Computed values

(Zn, Zr)-codoped w-AlN with Zn on 16.7% and Zr on 16.7% of cation sites, (0001) film, 0% epitaxial strain, one Al32Zn8Zr8N48 SQS supercell
functional: r²SCAN
remark: the same calculation in r2SCAN+rVV10 missed its lab check
k_t²: 11.0 %